Simulation summary

Within PBE0-D3(BJ)/SMD//B3LYP-D4, Si–Sn bond oxidation in SiF3-SnH3 (SiGeSn model cluster) by aqueous HO2⁻ (3 extra explicit H2O, [etchant] = 1 M, multistep oxidation pathway) (remark: this method missed its lab check; the change with temperature is unreliable; B3LYP-D4 and ωB97M-V disagree, so the saddle may be misplaced) is found to have a log10 of the Eyring rate per bond in s⁻¹ (80 °C, 1 mol/L of etchant) of 6.4.

Within r2SCAN meta-GGA, NiSi (space group Pnma) (MnP-type structure, axes b < a < c, in tension along [011], other stresses relaxed) is found to have a volume change (at 1% tensile strain) of 0.6 %, a volume change (at 2.5% tensile strain) of 1.4 %, a volume change (at 5% tensile strain) of 2.5 %, a volume change (at 6.2% tensile strain) of 2.9 % and a volume change (at 7.5% tensile strain) of 3.3 %.

Within r2SCAN+rVV10, bis(ethylcyclopentadienyl)ruthenium adsorbed on a full inhibitor layer of 3-hexyne (bound by hexyne + H* → C6H11*; 2.7 per nm²), less one molecule per cell, on OH-terminated amorphous TiO2 (4.1 OH nm⁻²) (surface cell area 1.46 nm²) (remark: not checked against measurements; one patch of a glass that a learned potential made) is found to have a molecular adsorption energy (negative if bound) of -1.08 eV.

Within r2SCAN+rVV10//rev-vdW-DF2, the elementary step Al(C2H5)Cl* → AlCl* + C2H5* on CoAl(110) with mixed Al/Co termination (remark: this method puts whole depositions too far uphill; the slab's lower magnetic state isn't used) is found to have a reaction energy (each species adsorbed separately) of -0.27 eV.